{"compound": "clean Co(0001)", "system": "surface Co atom (bonded to 9 Co, and to Si of the adsorbate; 0.1 Å below the adsorbate-free surface's top heavy atom; one of 3 alike) beside reacted SiBr4 (split into BrSi (on Co) and 3 × Br (on Co)), areal coverage of 1.19 per square nanometer", "method": "PBEsol ΔSCF on r2SCAN+rVV10 geometries", "remark": "its lab check passed, but had no case like this; other products may be lower; about the mean of a spin-split line", "XPS chemical shift of Co 2p3/2 from the substrate component [eV]": -0.05}